Simulation summary

We ran r²SCAN+rVV10 with HSE06 band edges on monolayer SnO/NbS2 (remark: this method failed a lab check: a barrier's change between two contacts, against spectra) and found that its electron injection barrier is 3.21 eV and its hole injection barrier is 0.780 eV. When the orthorhombic BaZnOS(001)/cubic Si(111) interface is calculated with r²SCAN+rVV10 with HSE06 band edges, the valence-band offset (BaZnOS minus Si) is -0.270 eV and the conduction-band offset (BaZnOS minus Si) is 1.99 eV. We ran HSE06+SOC on the junction between CdSSe (Se content 62.5%) and InAlAs (In content 81.25%), pseudomorphic on Zn0.0625Cd0.9375Se(110) (remark: this method failed a lab check: barrier for electrons) and found that its conduction-band offset (In0.8125Al0.1875As minus CdS0.375Se0.625) is -0.0764 eV. We ran r²SCAN+rVV10 on trirutile MgSb2O6(001) with a tetragonal SnO2(100) overlayer, fit 3 and found that its separation work is 1.33 J/m^2, its d_min (film–substrate) is 1.97 Å and its dipole-induced potential shift at the interface is 1.30 eV. We ran r²SCAN+rVV10 on orthorhombic BiInO3(010) with a zinc-blende ZnTe(110) overlayer and found that its separation work is 1.02 J/m^2, its d_min (film–substrate) is 1.94 Å and its dipole-induced potential shift at the interface is 0.321 eV. When Pm-3m NbRh3(110) on I41/a CaZnF4(101), fit 2 is calculated with r²SCAN+rVV10 (remark: this method failed a lab check: work of separation), the separation work is 1.82 J/m^2. We ran r²SCAN+rVV10 with HSE06 band edges on the fcc Rh(100)/orthorhombic CsPbBr3(010) interface (remark: this method failed a lab check: a barrier's change between two metals on one substrate) and found that its hole injection barrier is 0.836 eV. When Sc3Si5 on Cd2SeTe(110) is calculated with r2SCAN, the energy per unit interface area is 0.131 J/m^2. We ran r²SCAN+rVV10 with HSE06 band edges on the monoclinic Ga2O3(100)/tetragonal InGaAs2(100) [zincblende (110)] interface, fit 2 and found that its valence-band offset (Ga2O3 minus InGaAs2) is -2.88 eV and its conduction-band offset (Ga2O3 minus InGaAs2) is 0.733 eV. When tetragonal SnO2(100) with a cubic CoSi2(111) overlayer is calculated with r²SCAN+rVV10 (remark: this method failed a lab check: work of separation), the separation work is 2.09 J/m^2. When the triclinic HfZrO4(001) [baddeleyite (001)]/sillenite Bi12GeO20(100) interface is calculated with r²SCAN+rVV10 with HSE06 band edges, the valence-band offset (HfZrO4 minus Bi12GeO20) is -0.527 eV and the conduction-band offset (HfZrO4 minus Bi12GeO20) is 1.47 eV. When zinc-blende AlSb(110) with a tetragonal Cu2HgGeS4(110) overlayer is calculated with r²SCAN+rVV10, the separation work is 1.13 J/m^2, the d_min (film–substrate) is 2.26 Å and the dipole-induced potential shift at the interface is 0.981 eV. We ran r²SCAN+rVV10 on orthorhombic MoO3(100) with a bcc Mo(110) overlayer (remark: this method failed a lab check: work of separation) and found that its separation work is 2.57 J/m^2. We ran r²SCAN+rVV10 with HSE06 band edges on the cubic LiCl(100)/orthorhombic Si2N2O(110) interface and found that its valence-band offset (LiCl minus Si2N2O) is -0.932 eV and its conduction-band offset (LiCl minus Si2N2O) is 0.310 eV. When amorphous Al0.7Mg0.3O0.98N0.25 on GaN is calculated with r²SCAN with hybrid band edges (remark: a learned potential made the glass), the hole tunneling barrier is 0.807 eV. When the orthorhombic Ag3Sn(100)/orthorhombic Bi2TeO6(110) interface is calculated with r²SCAN+rVV10 with HSE06 band edges (remark: this method failed a lab check: a barrier's change between two metals on one substrate), the electron injection barrier is 0.261 eV and the hole injection barrier is 2.71 eV. When the Mo0.25W0.75Se2/HfSe2 vdW heterojunction is calculated with r²SCAN+rVV10 with HSE06 band edges, the conduction-band offset (Mo0.25W0.75Se2 minus HfSe2) is 1.09 eV. We ran r²SCAN+rVV10 with HSE06 band edges on the orthorhombic PdSi(011)/rhombohedral Ge4As2Te7(0001) interface (remark: this method failed a lab check: a barrier's change between two metals on one substrate) and found that its hole injection barrier is 0.103 eV. We ran r2SCAN on V6Ga2N in I4/mmm and found that its magnetic moment is 0.0 μB/atom. When Fm-3m CsF(100) on Fd-3m Si(100), fit 3 is calculated with r²SCAN+rVV10 with HSE06 band edges, the valence-band offset (CsF minus Si) is -3.05 eV and the conduction-band offset (CsF minus Si) is 3.18 eV. We ran r²SCAN+rVV10 on bcc Nb(110) with a body-centered tetragonal In(101) overlayer, fit 2 and found that its separation work is 2.64 J/m^2, its d_min (film–substrate) is 2.86 Å and its Φ(In) − Φ(Nb) is -0.660 eV. When the γ-Sr2GeSe4(100)/tetragonal CuGaS2(110) interface is calculated with r²SCAN+rVV10 with HSE06 band edges, the valence-band offset (Sr2GeSe4 minus CuGaS2) is -0.618 eV and the conduction-band offset (Sr2GeSe4 minus CuGaS2) is -0.168 eV. When ScCrC2 in P63/mmc is calculated with r²SCAN+rVV10, the highest magnetic moment on any atom is 1.16 μ_B, the net magnetization is 0.00 T, the absolute value of the spin polarization at E_F is 0.00 % and the energy of the lowest non-ferromagnetic order relative to the ferromagnetic state is -65 meV per magnetic atom. We ran r²SCAN+rVV10 on orthorhombic PbZrO3(001) with a cubic BaZrO3(100) overlayer and found that its separation work is 2.69 J/m^2, its d_min (film–substrate) is 2.10 Å and its dipole-induced potential shift at the interface is -1.69 eV.